First-principles data

formula & symmetry & theory & result \\
\hline
Pb$_7$Ge$_5$O$_{16}$ & Pm, monoclinic & DFT-r2SCAN & average distance between Pb and its 3 nearest neighbours 2.238 Å; average distance between Ge and its 3 nearest neighbours 1.953 Å \\
Pb$_5$SnO$_8$ & P$\bar{1}$, triclinic & r2SCAN+rVV10 & average distance between Pb and its 3 nearest neighbours 2.209 Å \\